| compound | symmetry | theory | electron work function [eV] |
|---|---|---|---|
| Pt₂Ga (100) surface | Pmma | r2SCAN | 5.0 |
| Ti₂TaSi₂ (221) surface | P4/mbm | r2SCAN | 4.2 |